Calculated properties

formula & case & theory & remark & result \\
\hline
cyclo[C(CH$_2$CH$_3$)CH$_2$CH$_2$CH$_2$CH$_2$]* + * → cyclo[C(CH$_2$CH$_3$)CH$_2$CH$_2$CH$_2$CH]* + H* over Mo(110) & - & r2SCAN+rVV10//rev-vdW-DF2 & the same calculation in rev-vdW-DF2 missed its lab check & forward barrier E$_a$,fwd, referenced to the adsorbed reactant 0.16 eV \\
the reaction HCOOH* → COOH* + H* on Ru(0001) precovered with 9.8 CO per nm² & 1.02 nm² cell & r2SCAN+rVV10//rev-vdW-DF2 & the same calculation in rev-vdW-DF2 missed its lab check on clean surfaces' barriers & forward barrier E$_a$,fwd, referenced to the adsorbed reactant 1.01 eV; reverse activation barrier from the separately adsorbed products 1.06 eV; difference in gas-referenced transition-state energy between the covered and clean surfaces (covered − clean) 0.56 eV \\
reaction Rh(CH2CHCHCH2)(Cp)* → Rh(Cp)* + CH2CHCHCH2* on Rh(211) & - & r2SCAN+rVV10//rev-vdW-DF2 & the same calculation in rev-vdW-DF2 missed its lab check; DFT didn't follow the whole path; the slab's lower magnetic state isn't used & forward barrier E$_a$,fwd, referenced to the adsorbed reactant 0.08 eV; apparent activation energy relative to the gas-phase reactant -4.30 eV \\
reaction HCl* → Cl* + H* on Si-terminated tetragonal MoSi2(112) precovered with 3.2 Cl per nm² & 1.24 nm² of surface per periodic cell & RPBE//rev-vdW-DF2 & - & forward barrier E$_a$,fwd, referenced to the adsorbed reactant 0.44 eV; reverse activation barrier from the separately adsorbed products 1.58 eV; difference in gas-referenced transition-state energy between the covered and clean surfaces (covered − clean) 0.12 eV \\
*SiBrCl$_3$ → *SiCl$_3$ + *Br on C54-TiSi$_2$(111) (Si-terminated) & - & rev-vdW-DF2 & this method missed its lab check & forward barrier E$_a$,fwd, referenced to the adsorbed reactant 0.44 eV; apparent activation energy relative to the gas-phase reactant 0.03 eV \\
reaction Ir(MeCp)(chd)* → Ir(cyclo[C(CH2)CHCHCHCH])(chd)* + H* on Ir(211) & chd: 1,3-cyclohexadiene & RPBE//rev-vdW-DF2 & - & forward barrier E$_a$,fwd, referenced to the adsorbed reactant 1.50 eV; apparent activation energy relative to the gas-phase reactant -0.45 eV \\
N–O bond cleavage in adsorbed NO, leaving N* and O*, on tetragonal WSi$_2$(112) with Si termination & - & optB88-vdW//rev-vdW-DF2 & the same calculation in rev-vdW-DF2 missed its lab check; the surface itself rearranges & forward barrier E$_a$,fwd, referenced to the adsorbed reactant 0.15 eV \\